DFT results

HSE06 predicts that the Ni interstitial (Niᵢ) in 4H-CSi (P6₃mc) (4H polytype, charge +2, spin 1, about C3v symmetry, nucleus: C with 4 Si at 1.91 to 1.98 Å and 1 Ni at 2.09 Å, 2.09 Å from the atom with the most spin, mean of 3 alike) has a ¹³C hyperfine tensor eigenvalue with the smallest absolute value of 13.6 MHz, an A(¹³C) principal value (second largest in magnitude) of 13.8 MHz, a largest-magnitude principal component of the carbon-13 HFC tensor of 25.3 MHz and a core-polarization correction to the ¹³C Fermi-contact hyperfine coupling of -2.36 MHz.